CsAu3Te2 (P-3m1)
functional: DFT-PBEsol
lowest zone-centre optic mode frequency (negative when imaginary): 10.26 cm⁻¹
⟨ε∞⟩: 7.529
n∞ (orientational average): 2.744

AgGeSb (P6_3mc)
functional: DFT-PBEsol
lowest zone-centre optic mode frequency (negative when imaginary): 43.09 cm⁻¹

ScAgO (P4/nmm), fixed LuAgO cell
functional: DFT-PBEsol
lowest zone-centre optic mode frequency (negative when imaginary): 28.83 cm⁻¹

SrCO3 (R3m), +2% uniaxial strain along [1-100]
functional: r²SCAN+D3(BJ)-ATM
lowest zone-centre optic mode frequency (negative when imaginary): 144.1 cm⁻¹
⟨ε∞⟩: 2.735
n∞ (orientational average): 1.654
measured: unstrained SrCO3 (aragonite type, Pnma): refractive index = 1.62 (average over the principal directions)

Sr4SeTe3 (Cmmm)
functional: CAM-B3LYP
lowest zone-centre optic mode frequency (negative when imaginary): 55.71 cm⁻¹

HfAsP (P4/nmm)
functional: DFT-PBEsol
lowest zone-centre optic mode frequency (negative when imaginary): 61.56 cm⁻¹
basal-plane resistivity due to electron-phonon scattering at 300 K: 25.35 micro-ohm cm
phonon-limited electrical resistivity ρc at 300 K: 118.5 micro-ohm cm
electron-phonon coupling constant λ: 0.631
electronic MFP λe (T = 300 K): 4.473 nm

K2Cd2F4BrCl (I4mm)
functional: DFT-r2SCAN
lowest zone-centre optic mode frequency (negative when imaginary): 60.26 cm⁻¹
⟨ε∞⟩: 2.457
n∞ (orientational average): 1.567
Δn (ne − no): 0.076

ZrTeH2 (R-3m)
functional: rVV10
lowest zone-centre optic mode frequency (negative when imaginary): 43.24 cm⁻¹

MnZnP2O7 (C2)
functional: DFT-r2SCAN
lowest zone-centre optic mode frequency (negative when imaginary): 93.32 cm⁻¹

monoclinic wolframite scandium niobate, -2% axial strain in the [001] direction
functional: DFT-r2SCAN
lowest zone-centre optic mode frequency (negative when imaginary): 141.8 cm⁻¹
⟨ε∞⟩: 4.972
n∞ (orientational average): 2.230

Ga7P2Bi4Sb (R3m)
functional: MACE-MPA-0 (machine-learned potential)
lowest zone-centre optic mode frequency (negative when imaginary): 19.76 cm⁻¹

In2PSb (C2/m)
functional: BEEF-vdW
lowest zone-centre optic mode frequency (negative when imaginary): 64.21 cm⁻¹

Pd2PtSn (P4/mmm), -3% equibiaxial strain in (001)
functional: DFT-r2SCAN
lowest zone-centre optic mode frequency (negative when imaginary): 84.10 cm⁻¹

VRuCoSi3 (R3m), +1% equibiaxial strain in (0001)
functional: SevenNet-0 (machine-learned potential)
lowest zone-centre optic mode frequency (negative when imaginary): 50.83 cm⁻¹

LaRhSi (P4/nmm)
functional: DFT-r2SCAN
remark: doubtful: it relaxed to a cell whose proportions differ from the given one's by over 8%
lowest zone-centre optic mode frequency (negative when imaginary): 99.34 cm⁻¹

RuPtZnAl (F-43m)
functional: DFT-r2SCAN
lowest zone-centre optic mode frequency (negative when imaginary): 174.3 cm⁻¹
electron-phonon coupling constant λ: 0.116
electronic MFP λe (T = 300 K): 32.46 nm

ZrPtGe (P-62m)
functional: MACE-MPA-0 (machine-learned potential)
lowest zone-centre optic mode frequency (negative when imaginary): 46.14 cm⁻¹

Cd6SeTe5 (R3)
functional: DFT-PBEsol
lowest zone-centre optic mode frequency (negative when imaginary): 27.85 cm⁻¹

AgCu2AuSn2 (I4mm), strained +5.4% in shear between [110] and [001]
functional: DFT-r2SCAN
lowest zone-centre optic mode frequency (negative when imaginary): 45.74 cm⁻¹

FrCsAt2 (P4/mmm)
functional: PET-MAD-S 1.6 (machine-learned potential)
lowest zone-centre optic mode frequency (negative when imaginary): 26.06 cm⁻¹

Co3CuAl2 (P4mm), -1.5% equibiaxial strain in (001)
functional: MACE-MPA-0 (machine-learned potential)
lowest zone-centre optic mode frequency (negative when imaginary): 118.4 cm⁻¹

Rb2TlI3 (Immm), -1.5% equibiaxial strain in (001)
functional: PET-OMat-S (machine-learned potential)
lowest zone-centre optic mode frequency (negative when imaginary): 26.34 cm⁻¹

Ga4AlAsBi4 (R3m)
functional: PET-OMAD-S (machine-learned potential)
remark: metallic, and in good metals electrons carry most of the heat; the lattice part leaves out scattering by electrons, so may be too high
lowest zone-centre optic mode frequency (negative when imaginary): 22.55 cm⁻¹
average κL at 300 K: 4.773 W m-1 K-1
300 K lattice thermal conductivity (LTC) transverse to the c axis: 5.171 W m-1 K-1
directionally averaged lattice thermal conductivity at 300 K without isotope scattering: 4.786 W m-1 K-1

ZrTaRh2 (P4/mmm)
functional: DFT-HSE06
lowest zone-centre optic mode frequency (negative when imaginary): 94.61 cm⁻¹